Simulation summary

crystal & system & method & lowest Hirshfeld spin population on one trifluorophosphine ligand & highest Hirshfeld spin population on one trifluorophosphine ligand \\
\hline
gaseous RhH(PF3)4⁺ & doublet, cation of: hydridotetrakis(trifluorophosphine)rhodium & ωB97X-D3(BJ) & 0.04 & 0.15 \\